First-principles data

| compound | space group | case | theory | result | experiment |
|---|---|---|---|---|---|
| orthorhombic AgAuO | Cmme, orthorhombic | - | PBEsol | direction-averaged hole mass mh (harmonic mean) 0.264 m_e; frequency of the highest optical mode at Γ in the computed cell 599.3 1/cm | - |
| 21R-SiC | R3m, rhombohedral | +4.5% uniaxial deformation along [1-100] | GFN1-xTB (tight binding) | direction-averaged hole mass mh (harmonic mean) 0.850 m_e | unstrained SiC (4H, P63mc): hole mass = 1 m_e (300 K) |